Calculated properties

1. wurtzite AlN [P63mc, #186], C in an interstitial position (C_i), charge +1, spin 1/2, about Cs symmetry, nucleus: Al with 4 N at 1.86 to 1.90 Å, 4.46 Å from the atom with the most spin, mean of 2 alike: hybrid DFT (HSE06) (remark: the isotropic part lacks core polarization) smallest-magnitude principal value of the ²⁷Al hyperfine tensor 5.64 MHz, principal ²⁷Al hyperfine coupling of second-largest magnitude 5.80 MHz, ²⁷Al principal hyperfine constant A_ii (largest in magnitude) 7.30 MHz
2. alpha-Al2O3, Al monovacancy next to Al-site C (V_Al–C_Al), charge -1, spin 1/2, about C1 symmetry, nucleus: Al with 6 O at 1.84 to 1.98 Å, 1.87 Å from the atom with the most spin: hybrid DFT (HSE06) (remark: the isotropic part lacks core polarization) smallest-magnitude principal value of the ²⁷Al hyperfine tensor -16.4 MHz, principal ²⁷Al hyperfine coupling of second-largest magnitude -20.4 MHz, ²⁷Al principal hyperfine constant A_ii (largest in magnitude) -20.7 MHz
3. orthorhombic Si2N2O [Cmc21, #36], Si-site Al (Al_Si), charge 0, spin 1/2, about C1 symmetry, nucleus: Al with 1 O at 1.69 Å and 3 N at 1.80 to 1.93 Å, part of the defect, 1.93 Å from the atom with the most spin: hybrid DFT (HSE06) (remark: the isotropic part lacks core polarization) smallest-magnitude principal value of the ²⁷Al hyperfine tensor -19.2 MHz, principal ²⁷Al hyperfine coupling of second-largest magnitude -20.8 MHz, ²⁷Al principal hyperfine constant A_ii (largest in magnitude) -21.4 MHz